r2SCAN+rVV10 run on Si(100)-(2×1), with one H on each dimer atom, reaction Si-H* + Cu(hfac)2 → Si-Cu(hfac)* + Hhfac (ligand exchange on a hydrogen-ended surface), 1.18 nm² cell (remark: not checked against measurements) finished: overall barrier (largest rise from any state to a later one, desorption included) = 1.33 eV
optB88-vdW//rev-vdW-DF2 run on *SiH2OC(CF3)(CHC(CF3)(O)) dissociation to *hfac + *SiH2 on Rh(100), hfac: hexafluoroacetylacetonate (remark: the same calculation in rev-vdW-DF2 missed its lab check; the saddle is mainly another motion than the bond's breaking; a reactant or product has no intact minimum; further bonds break past the saddle) finished: activation barrier from the adsorbed reactant = 0.04 eV
HSE06 hybrid DFT run on V_C near the interface of SiO2 on the 4H polytype of SiC, (11-20) face, 2.3 Å past interface 1 into 4H-SiC, position bonded to 4 silicon atoms (remark: one site in one model; the carrier is trapped on other atoms nearby; involves a charge that breaks a bond of the interface's own; this method missed its lab check) finished: transition level above valence band of amorphous SiO2 (+1/0) = 3.70 eV, transition level below conduction band of amorphous SiO2 (+1/0) = 3.77 eV, transition level above valence band of 4H-SiC (0/-1) = 2.34 eV, transition level below conduction band of 4H-SiC (0/-1) = 0.80 eV, transition level above valence band of amorphous SiO2 (0/-1) = 4.73 eV, transition level below conduction band of amorphous SiO2 (0/-1) = 2.74 eV
harmonic transition-state theory on r2SCAN+rVV10//rev-vdW-DF2 run on reaction SiH2I2* → SiH2I* + I* on Si-terminated IrSi(011) (axes b < a < c) precovered with 2.5 CH2CHCH2 per nm², surface cell area 1.57 nm² (remark: the same calculation in rev-vdW-DF2 missed its lab check on clean surfaces' barriers; it may split as it lands; the saddle is mainly another motion than the bond's breaking) finished: log10 of the forward rate constant in s⁻¹ (200 °C) = 4.0, log10 of the forward rate constant in s⁻¹ (300 °C) = 5.5, log10 of the forward rate constant in s⁻¹ (400 °C) = 6.5
HSE06 hybrid DFT run on N_O near the a-Al2O3/a-InGa3Zn2O8 interface, 0.7 Å from interface 1 in a-Al2O3, coordinated by 3 Al (remark: one site in one model; a metastable level; a lower electronic state wasn't relaxed; includes a wider rearrangement of the stack; not converged with the cell's size; an unsure charge correction; its depth differs with its charge; this method missed its lab check) finished: transition level above valence band of amorphous InGa3Zn2O8 (+4/+3) = 2.60 eV, transition level below conduction band of amorphous InGa3Zn2O8 (+4/+3) = 0.26 eV, transition level above valence band of amorphous Al2O3 (+4/+3) = 2.33 eV, transition level below conduction band of amorphous Al2O3 (+4/+3) = 3.11 eV
r2SCAN + transition-state theory with a kT/h prefactor run on O3≡Si• dangling bond near the SiO2/Si0.5Ge0.5(001) interface, with the Si0.5Ge0.5 pseudomorphically strained to Si, 3.6 Å into the amorphous SiO2 from interface 2, total charge 0, reaction: Si-H + HF → Si-F + H2 (remark: one path at one site in one model; the reactants have a lower arrangement; not checked against measurements) finished: log10 of the zero-point-corrected forward rate per second (at 125 °C) = 0.0, log10 of the zero-point-corrected forward rate per second (at 400 °C) = 5.5
r2SCAN+rVV10 run on Si0.5Ge0.5(100)-(2×1) with its dimer atoms each bearing one Cl, etch step Cl(g) → Cl (on its neighbour Si), with none of the surface's bonds parted (the first reaction of Cl• near the Si-Si back bond of (*GeCl)(*Si)2SiCl), near the site: one Si atom starts bonded to Si at 2.35, Ge at 2.38, Ge at 2.40, Ge at 2.40 Å, 1.22 nm² cell (remark: its electronic state is in doubt; one random arrangement of the alloy; without the halogen atom's spin-orbit coupling) finished: zero-point correction to the reaction energy (from the separated reactants to the product) = 0.02 eV
HSE06 hybrid DFT run on c-boron nitride, nitrogen vacancy neighboring the hydrogen interstitial, charge +1, spin 1/2, about C3v symmetry, nucleus: N with 4 B at 1.49 to 1.58 Å, 2.98 Å from the atom with the most spin, mean of 3 alike finished: principal ¹⁴N hyperfine value (smallest in size) = 1.08 MHz, principal ¹⁴N hyperfine value (middle in size) = 1.22 MHz, principal ¹⁴N hyperfine value (largest in size) = 4.84 MHz, core-polarization part of the isotropic ¹⁴N hyperfine coupling = -0.71 MHz
r2SCAN meta-GGA run on MoSi2 (moly disilicide) (I4/mmm), neutral silicon vacancy, with pure silicon as the reservoir for the removed atom (remark: not checked against measurements; vacancy energies converge slowly with the cell's size in this crystal) finished: formation energy = 2.37 eV
LAK on r2SCAN geometries run on In-Ga-Zn oxide (amorphous, 10:1:1 metal atomic ratio), In atom (bonded to 5 O; 2.85 Å from the defect) at interstitial H (charge -1; as H on metal; nearest metals Zn at 1.8 Å, In at 1.9 Å, In at 2.9 Å, In at 3.3 Å and In at 3.4 Å) (remark: such values missed their lab check, which had only other elements; a learned potential made the glass; the structure isn't a minimum in HSE06; usually not the lowest form at this charge) finished: quadrupole coupling C_Q of ¹¹⁵In = -170 MHz
DFT-LDA run on layered hexagonal (held flat) GaN with As on 4.17% of the anion sites, stress-free, Ga48N46As2 cell (remark: not checked against measurements) finished: energy relative to the wurtzite phase = 510.6 meV per formula unit
r2SCAN+rVV10 run on a free-standing (100) film of 6 cation layers cut from cubic (Fm-3m) ZrO2, with 1 H2O taken up on each face per 26 Å² cell (remark: not checked against measurements; the film left that phase as it relaxed, and what it became depends on the search) finished: effective coordination number in cation layer 1 (counted from the surface, mean of both faces) = 6.0, effective coordination number in cation layer 2 (counted from the surface, mean of both faces) = 6.6, effective coordination number in cation layer 3 (counted from the surface, mean of both faces) = 6.7
r2SCAN meta-GGA run on Ge_W substitutional defect in amorphous W39Si23N38, averaged over sites (remark: a learned potential made the glass) finished: Bader charge of Ge = 0.22 e, Bader volume of Ge = 15.0 Å³, magnetic moment of Ge = 0 μB, distance from Ge to its nearest atom = 2.07 Å
GGA-PBEsol run on α-cristobalite SiO2(101) with a single-silanol density of 4.9 nm⁻², band of the symmetric N-H stretch of NH2 bonded to Hf (one mode per cell) at the reacting site after the step O-HfI3* + NH3 → O-HfI2(NH2)* + HI (earlier: HfI4 binds at O-H and loses I as HI), cell area 1.6 nm² (remark: another conformer than in r2SCAN+rVV10; the product may have lower forms) finished: mean length of the stretching bonds = 1.025 Å
r2SCAN meta-GGA run on PtAl2 (platinum dialuminide) (Fm-3m), aluminum-site tungsten, chemical-potential range limited by precipitation of the pure elements or by vacancies forming spontaneously, without other compounds as competing phases (remark: not checked against measurements) finished: solution energy (Pt-rich, W from bulk W) = 1.29 eV, solution energy (Al-rich, W from bulk W) = 2.74 eV
r2SCAN+rVV10 run on one Nb atom on a substrate-free 1T-HfSe2 single layer with an isolated Se vacancy in the upper atomic plane of Se (remark: this method missed its lab check; may not be converged) finished: energy relative to an adatom on the pristine sheet (at the transition state for passing through) = 1.71 eV